At the mBEEF level, Mo4CP (I422) (remark: doubtful: it includes the strain energy of another functional's geometry) shows an energy of mixing from Mo2P and Mo2C in the I4/mcm structure of 114.8 meV/atom.

According to optB88-vdW, Mo8CP3 (P422, no. 89) (remark: doubtful: it includes the strain energy of another functional's geometry) has an energy of mixing from Mo2P and Mo2C in the I4/mcm structure of 36.97 meV/atom.

According to PBEsol, Mo8C3P (P422, no. 89) (remark: doubtful: the cell and its end members may not have kept one structure) has an energy of mixing from Mo2P and Mo2C in the I4/mcm structure of 51.93 meV/atom.